First-principles data

When an In atom (neighbours O at 2.09, 2.12, 2.22 and 2.32 Å; H at 2.13 Å; nearest metal Zn at 3.00 Å; 2.13 Å from the defect) with the most spin in its sphere at an O vacancy holding one H (charge 0; as H on metal; the missing O was bonded to 1 In and 2 Ga; nearest metals Ga at 1.7 Å, In at 2.3 Å, Ga at 2.5 Å, Ga at 3.5 Å and Zn at 3.6 Å) in low-density non-crystalline InGaZnO$_4$ (mass density 5.53 g/cm³) is calculated with HSE06 on r2SCAN geometries (remark: not checked against measurements; a learned potential made the glass; it may ionize in a larger cell; this method's Ga and In couplings were 30 to 70% too small in two measured radicals; the isotropic part lacks core polarization; this form is never the stable one in HSE06), the isotropic ¹¹⁵In HFCC is 3737 MHz, the principal value of A(¹¹⁵In) with the smallest magnitude is 3665 MHz, the intermediate-magnitude principal value of the ¹¹⁵In hyperfine tensor is 3668 MHz and the ¹¹⁵In hyperfine coupling tensor principal component (largest in magnitude) is 3879 MHz.

We ran r2SCAN meta-GGA on an In atom (neighbours O at 2.05, 2.09, 2.14 and 2.21 Å; nearest metal In at 3.06 Å; 2.27 Å from the defect) at an O vacancy (charge +1; the missing O was bonded to 2 In and 2 Zn; nearest metals Zn at 2.0 Å, In at 2.1 Å, In at 2.3 Å, Zn at 2.5 Å and In at 3.2 Å) in non-crystalline In–Ga–Zn oxide with [In]:[Ga]:[Zn] = 1:1:2 (remark: not checked against measurements; a learned potential made the glass; this method's Ga and In couplings were 30 to 70% too small in two measured radicals; the isotropic part lacks core polarization; this form is never the stable one in HSE06) and found that its isotropic ¹¹⁵In HFCC is 728 MHz, its principal value of A(¹¹⁵In) with the smallest magnitude is 711 MHz, its intermediate-magnitude principal value of the ¹¹⁵In hyperfine tensor is 716 MHz and its ¹¹⁵In hyperfine coupling tensor principal component (largest in magnitude) is 758 MHz.

When an In atom (neighbours O at 2.08, 2.08, 2.15, 2.18 and 2.23 Å; nearest metal Zn at 3.10 Å; 4.15 Å from the defect) at an O vacancy (charge +1; the missing O was bonded to 2 In and 2 Zn; nearest metals In at 1.7 Å, Zn at 2.2 Å, Zn at 2.5 Å, In at 2.6 Å and Zn at 2.9 Å) in amorphous In-Zn oxide (In:Zn = 1:2) is calculated with LAK on r2SCAN geometries (remark: not checked against measurements; a learned potential made the glass; it may ionize in a larger cell; the isotropic part lacks core polarization; this form is never the stable one in HSE06), the isotropic ¹¹⁵In HFCC is 41.3 MHz, the principal value of A(¹¹⁵In) with the smallest magnitude is 38.7 MHz, the intermediate-magnitude principal value of the ¹¹⁵In hyperfine tensor is 39.6 MHz and the ¹¹⁵In hyperfine coupling tensor principal component (largest in magnitude) is 45.7 MHz.

When an In atom (neighbours O at 2.03, 2.04, 2.20, 2.22 and 2.30 Å; H at 2.19 Å; nearest metal Ga at 3.07 Å; 2.19 Å from the defect) at an O vacancy holding two H (charge +1; as two H on metals; the missing O was bonded to 1 In and 2 Ga; nearest metals Ga at 1.8 Å, In at 2.4 Å, In at 3.1 Å, Ga at 3.3 Å and Ga at 3.4 Å) in amorphous In-Ga oxide (In:Ga = 1:2) is calculated with LAK on r2SCAN geometries (remark: a learned potential made the glass; the isotropic part lacks core polarization; this form is never the stable one in HSE06), the isotropic ¹¹⁵In HFCC is -102 MHz, the principal value of A(¹¹⁵In) with the smallest magnitude is -88.0 MHz, the intermediate-magnitude principal value of the ¹¹⁵In hyperfine tensor is -104 MHz and the ¹¹⁵In hyperfine coupling tensor principal component (largest in magnitude) is -115 MHz.

When an In atom (neighbours O at 2.12, 2.16, 2.22, 2.24 and 2.35 Å; nearest metal Zn at 3.05 Å; 1.95 Å from the defect) with the most spin in its sphere at an O vacancy (charge +1; the missing O was bonded to 1 In and 2 Zn; nearest metals In at 2.0 Å, Zn at 2.0 Å, Zn at 2.5 Å, In at 3.4 Å and In at 3.4 Å) in non-crystalline In–Ga–Zn oxide with [In]:[Ga]:[Zn] = 1:3:2 is calculated with LAK on r2SCAN geometries (remark: not checked against measurements; a learned potential made the glass; the isotropic part lacks core polarization; this form is never the stable one in HSE06), the isotropic ¹¹⁵In HFCC is 3139 MHz, the principal value of A(¹¹⁵In) with the smallest magnitude is 3053 MHz, the intermediate-magnitude principal value of the ¹¹⁵In hyperfine tensor is 3055 MHz and the ¹¹⁵In hyperfine coupling tensor principal component (largest in magnitude) is 3309 MHz.

When an In atom (neighbours O at 2.12, 2.19, 2.20, 2.20, 2.24 and 2.33 Å; nearest metal Zn at 2.96 Å; 4.71 Å from the defect) at an O vacancy holding two H (charge +1; as two H on metals; the missing O was bonded to 4 Zn; nearest metals Zn at 1.7 Å, Zn at 2.0 Å, Zn at 2.5 Å, Zn at 3.2 Å and Zn at 3.5 Å) in a-InZnO (In:Zn = 1:3) is calculated with HSE06 on r2SCAN geometries (remark: a learned potential made the glass; the structure isn't a minimum in HSE06; this method's Ga and In couplings were 30 to 70% too small in two measured radicals; the isotropic part lacks core polarization; this form is never the stable one in HSE06), the isotropic ¹¹⁵In HFCC is -25.0 MHz, the principal value of A(¹¹⁵In) with the smallest magnitude is -24.3 MHz, the intermediate-magnitude principal value of the ¹¹⁵In hyperfine tensor is -25.2 MHz and the ¹¹⁵In hyperfine coupling tensor principal component (largest in magnitude) is -25.6 MHz.

We ran r2SCAN meta-GGA on an In atom (neighbours O at 2.14, 2.14, 2.15, 2.18, 2.20 and 2.36 Å; nearest metal Zn at 2.99 Å; 4.17 Å from the defect) at an O vacancy holding two H (charge +1; as two H on metals; the missing O was bonded to 2 In and 1 Ga; nearest metals Ga at 1.7 Å, In at 2.1 Å, Zn at 3.1 Å, In at 3.3 Å and Zn at 3.3 Å) in non-crystalline In–Ga–Zn oxide with [In]:[Ga]:[Zn] = 5:1:6 (remark: a learned potential made the glass; the structure isn't a minimum in HSE06; this method's Ga and In couplings were 30 to 70% too small in two measured radicals; the isotropic part lacks core polarization; this form is never the stable one in HSE06) and found that its isotropic ¹¹⁵In HFCC is -28.0 MHz, its principal value of A(¹¹⁵In) with the smallest magnitude is -24.2 MHz, its intermediate-magnitude principal value of the ¹¹⁵In hyperfine tensor is -29.5 MHz and its ¹¹⁵In hyperfine coupling tensor principal component (largest in magnitude) is -30.4 MHz.

When an In atom (neighbours O at 2.10, 2.14, 2.20, 2.21 and 2.32 Å; nearest metal In at 3.25 Å; 4.85 Å from the defect) at an O vacancy (charge +1; the missing O was bonded to 4 In; nearest metals In at 1.9 Å, In at 2.2 Å, In at 2.2 Å, In at 2.7 Å and In at 4.0 Å) in In$_2$O$_3$ in the amorphous state is calculated with r2SCAN meta-GGA (remark: not checked against measurements; a learned potential made the glass; it may ionize in a larger cell; this method's Ga and In couplings were 30 to 70% too small in two measured radicals; the isotropic part lacks core polarization; this form is never the stable one in HSE06), the isotropic ¹¹⁵In HFCC is 97.0 MHz, the principal value of A(¹¹⁵In) with the smallest magnitude is 94.0 MHz, the intermediate-magnitude principal value of the ¹¹⁵In hyperfine tensor is 95.0 MHz and the ¹¹⁵In hyperfine coupling tensor principal component (largest in magnitude) is 101 MHz.

We ran r2SCAN meta-GGA on an In atom (neighbours O at 2.02, 2.10, 2.20, 2.21 and 2.26 Å; nearest metal Ga at 3.16 Å; 2.41 Å from the defect) at an O vacancy (charge +1; the missing O was bonded to 3 In and 1 Ga; nearest metals Ga at 1.9 Å, In at 2.1 Å, In at 2.4 Å, In at 2.5 Å and In at 3.7 Å) in a-InGaO (In:Ga = 3:1) (remark: not checked against measurements; a learned potential made the glass; this method's Ga and In couplings were 30 to 70% too small in two measured radicals; the isotropic part lacks core polarization; this form is never the stable one in HSE06) and found that its isotropic ¹¹⁵In HFCC is 70.5 MHz, its principal value of A(¹¹⁵In) with the smallest magnitude is 66.3 MHz, its intermediate-magnitude principal value of the ¹¹⁵In hyperfine tensor is 67.8 MHz and its ¹¹⁵In hyperfine coupling tensor principal component (largest in magnitude) is 77.5 MHz.

We ran LAK on r2SCAN geometries on an In atom (neighbours O at 2.09, 2.13, 2.15, 2.18 and 2.19 Å; nearest metal In at 3.24 Å; 2.34 Å from the defect) at an O vacancy (charge +1; the missing O was bonded to 3 In; nearest metals In at 2.1 Å, In at 2.2 Å, In at 2.3 Å, Ga at 3.0 Å and Ga at 3.4 Å) in non-crystalline In–Ga–Zn oxide with [In]:[Ga]:[Zn] = 3:2:1 (remark: not checked against measurements; a learned potential made the glass; it may ionize in a larger cell; the isotropic part lacks core polarization; this form is never the stable one in HSE06) and found that its isotropic ¹¹⁵In HFCC is 122 MHz, its principal value of A(¹¹⁵In) with the smallest magnitude is 111 MHz, its intermediate-magnitude principal value of the ¹¹⁵In hyperfine tensor is 114 MHz and its ¹¹⁵In hyperfine coupling tensor principal component (largest in magnitude) is 141 MHz.

We ran LAK on r2SCAN geometries on an In atom (neighbours O at 2.11, 2.14, 2.18, 2.23 and 2.32 Å; nearest metal Zn at 3.03 Å; 4.65 Å from the defect) at an O vacancy (charge +1; the missing O was bonded to 2 In and 1 Zn; nearest metals In at 1.9 Å, In at 2.0 Å, Zn at 2.1 Å, Zn at 3.4 Å and Zn at 3.4 Å) in a-InZnO (In:Zn = 1:1) (remark: not checked against measurements; a learned potential made the glass; it may ionize in a larger cell; the isotropic part lacks core polarization; this form is never the stable one in HSE06) and found that its isotropic ¹¹⁵In HFCC is 142 MHz, its principal value of A(¹¹⁵In) with the smallest magnitude is 139 MHz, its intermediate-magnitude principal value of the ¹¹⁵In hyperfine tensor is 139 MHz and its ¹¹⁵In hyperfine coupling tensor principal component (largest in magnitude) is 149 MHz.

When an In atom (neighbours O at 2.05, 2.06, 2.18, 2.18 and 2.21 Å; nearest metal In at 2.98 Å; 5.21 Å from the defect) at an O vacancy (charge +1; the missing O was bonded to 2 In and 2 Zn; nearest metals Zn at 1.7 Å, In at 2.1 Å, In at 2.2 Å, Zn at 2.9 Å and Zn at 3.4 Å) in non-crystalline In–Ga–Zn oxide with [In]:[Ga]:[Zn] = 5:1:3 is calculated with LAK on r2SCAN geometries (remark: not checked against measurements; a learned potential made the glass; the structure isn't a minimum in HSE06; it may ionize in a larger cell; the isotropic part lacks core polarization; this form is never the stable one in HSE06), the isotropic ¹¹⁵In HFCC is 101 MHz, the principal value of A(¹¹⁵In) with the smallest magnitude is 97.0 MHz, the intermediate-magnitude principal value of the ¹¹⁵In hyperfine tensor is 98.0 MHz and the ¹¹⁵In hyperfine coupling tensor principal component (largest in magnitude) is 109 MHz.